Compound	Case	Functional	Remark	²⁷Al principal hyperfine constant A_ii (smallest in magnitude) [MHz]	Intermediate-magnitude principal component of A(²⁷Al) [MHz]	Largest-magnitude principal component of A(²⁷Al) [MHz]
wurtzite AlN	Si-Ti pair (SiAl–TiAl), charge -1, spin 3/2, about C1 symmetry, nucleus: Al with 4 N at 1.82 to 1.91 Å, 3.32 Å from the atom with the most spin	HSE	the isotropic part lacks core polarization	8.67	8.80	10.0